{"formula": "Pb2F2ClBr", "sg": "P4mm", "case": "+3% strain along the [100] axis, no transverse cell relaxation", "xc": "DFT-PBE", "hole eff. mass (directional harmonic avg.) [m_e]": 1.350, "strain-induced change in total energy [meV/atom]": 4.192, "uniaxial tensile stress (negative in compression) [GPa]": 1.932}
{"formula": "WSeTe", "sg": "P63mc", "case": "+1% uniaxial deformation along [11-20]", "xc": "PBE+D3(BJ)", "hole eff. mass (directional harmonic avg.) [m_e]": 0.923, "strain-induced change in total energy [meV/atom]": 1.089, "uniaxial tensile stress (negative in compression) [GPa]": 1.573}
{"formula": "zinc-blende ZnO", "case": "biaxial ε_∥ = +1.5%, (111) plane", "xc": "LDA (VWN)", "hole eff. mass (directional harmonic avg.) [m_e]": 0.376, "experiment": "unstrained ZnO (P63mc): hole mass 0.59 m_e (overall value)"}
{"formula": "gallium aluminum oxide (GaAlO3)", "sg": "R-3c", "case": "fixed InAlO3 cell", "xc": "DFT-PBEsol", "hole eff. mass (directional harmonic avg.) [m_e]": 0.623}
{"formula": "LaBiScAlO6", "sg": "I-4", "xc": "DFT-PBE", "remark": "doubtful", "hole eff. mass (directional harmonic avg.) [m_e]": 1.294}
{"formula": "silver aluminum molybdenum oxide (AgAlMo2O8)", "sg": "P2/c", "xc": "DFT-PBEsol", "hole eff. mass (directional harmonic avg.) [m_e]": 2.163}
{"formula": "InSe", "case": "sheet, -1.2% uniaxial strain in its plane, at right angles to a shortest lattice vector", "xc": "DFT-PBE", "remark": "doubtful", "hole eff. mass (directional harmonic avg.) [m_e]": 3.907}
{"formula": "strontium scandium niobium oxide (Sr2ScNbO6)", "sg": "I4/m", "case": "+3% uniaxial deformation along [100]", "xc": "rVV10", "remark": "doubtful", "hole eff. mass (directional harmonic avg.) [m_e]": 2.024}